[r²SCAN] Sr2Bi2O2Se3 (No. 12), biaxial ε∥ = +3%, (001) plane (remark: doubtful): electron effective mass = 0.31 m_e
[TASK] Ni3Co3Ga2 (No. 47), biaxial ε∥ = +2.4%, (001) plane: N(E) within ~0.2 eV of EF = 0.880 states/eV per atom, DOS spin polarization near EF = -62.96 %, largest atomic spin magnetic moment = 1.851 μ_B
[GGA-PBEsol] Co21Ga2B6 (No. 225), pressure: 2 GPa: magnetization M = 0.69 μB per atom
[SevenNet-l3i5 (machine-learned potential)] Cu3AuLi6 (No. 5) (remark: without LO-TO splitting): ω_max(Γ) = 443 cm⁻¹
[r²SCAN] W4S2Te3Se3 (No. 6) (remark: doubtful: it includes the strain energy of another functional's geometry): formation enthalpy = -0.45 eV/atom
[SevenNet-0 (machine-learned potential)] rutile SnO2 (No. 136): bulk modulus = 168 GPa [lab value: bulk modulus = 211.73 GPa (rutile, 298 K, isothermal, Hill average from single-crystal constants, ultrasonic pulse)]
[HSE] InAl2N2P (P3m1): theoretical band gap = 0.00 eV
[r²SCAN] stannite Cu2HgSnTe4, ε_[001] = -1.2%, uniaxial: E_strain = 0.479 meV atom⁻¹, uniaxial stress (+ tensile, − compressive) = -0.439 GPa